First-principles data

crystal & system & method & remark & Ga 2p3/2 core ionization energy (relative to the vacuum level of the surface with no adsorbate, calibrated using one experimental peak) [eV] \\
\hline
bare a-InGaZnO$_4$ & Ga atom (bonded to 3 Cl, and to 2 O of the surface) of intact adsorbed GaCl3, coverage 0.86 per nm² & r2SCAN ΔSCF on r2SCAN+rVV10 geometries & its lab check passed, but had no case like this; one small patch, and a learned potential made the glass; partly dissociated, with a bond stretched by over 18%; its calibration, in a metal, may not carry over & 1124.03 \\